DFT results

PBEsol gives an indium atom occupying a cadmium lattice site (next to 2 S and 2 Se) in Cd5ZnS4Se2 in Pmm2 (1 in every 20 substituted) a computed largest eigenvalue gap in the neighborhood of the Fermi level of 0.741 eV and a computed HOMO-LUMO gap of 0.000 eV.
r²SCAN+SOC gives Ta2VRh in P42/mmc a density of states within about 0.4 eV of the Fermi energy of 0.801 states/eV per atom.
AM05 predicts that a phosphorus atom occupying an oxygen lattice site (2-fold site) in LiNbO3 in Pm (1 in every 18 substituted) (remark: doubtful: it includes the strain energy of another functional's geometry) has a substitution energy E_sub of 6.09 eV.
WC gives Cs2CdGeTe4 in I-42m a hole conductivity effective mass (directional harmonic mean) of 0.505 mₑ.
HSE06 predicts that the (001) surface of Zr2Zn3 in Cmcm (4.2 Å film) has a density of states within about 0.2 eV of the Fermi energy of 0.747 states/eV per atom.
r2SCAN predicts that an aluminum atom occupying a beryllium lattice site (site 1 of 2) in BeP2 in C2/c (1 in every 8 substituted) has a computed largest eigenvalue gap in the neighborhood of the Fermi level of 1.058 eV and a computed HOMO-LUMO gap of 0.000 eV.
SevenNet-0 (machine-learned potential) predicts that a neutral sodium-on-strontium antisite in NaSr2RuO6 in P21/c (40-atom simulation cell, with respect to the elemental phases) has an E_f of 4.02 eV.
r2SCAN gives a silicon atom occupying a germanium lattice site in PbGeP2O8 in C2/c (1 in every 4 substituted) a cell length a of 16.50 Å, a unit-cell parameter b of 5.032 Å, a lattice parameter c of 7.962 Å, an average bond length at the dopant site (6 nearest neighbors) of 1.775 Å and a lattice volume change on a per-atom basis of -0.994 %.
PBEsol predicts that a neutral W-on-Mo antisite in W2MoN3 in C2 (36-atom cell) has a density of states within about 0.4 eV of the Fermi energy of 0.524 states/eV per atom.
HISS predicts that a Ta8Au(001) slab in I4/mmm (5.1 Å thin film) has a computed band-gap energy of 0.00 eV.
LDA predicts that an antimony atom occupying a molybdenum lattice site in WMoS2Te2 in P21/m (1 in every 4 substituted) has a density of states within about 0.4 eV of the Fermi energy of 0.401 states/eV per atom.
PBEsol predicts that a neutral Zr-on-Sc antisite in ScZrSnC in P-6m2 (32-atom cell) has a density of states within about 0.4 eV of the Fermi energy of 0.328 states/eV per atom.
HLE17 gives a neutral calcium vacancy in CaMgTi2O6 in R3 (40-atom simulation cell) a total spin magnetic moment of the cell of 2 Bohr magnetons and a maximum spin magnetic moment on a single atom of 0.528 Bohr magnetons.
HSE06 predicts that a strontium atom occupying a barium lattice site (6-fold site) in Ba2TiO4 in P21/c (1 in every 8 substituted) has a computed largest eigenvalue gap in the neighborhood of the Fermi level of 5.745 eV and a computed HOMO-LUMO gap of 5.745 eV.
HSE06+D3 predicts that a free-standing 2D crystal of TeSe2 in R-3m (1L) has an E_vac − E_CBM of 5.00 eV.
OFR2 predicts that a gallium atom occupying a magnesium lattice site in wurtzite-stannite MgCu2SiS4 (1 in every 4 substituted) has a computed largest eigenvalue gap in the neighborhood of the Fermi level of 0.816 eV and a computed HOMO-LUMO gap of 0.135 eV. Experiment gives undoped MgCu2SiS4 (orthorhombic, Pmn21) a band gap of 3.2 eV.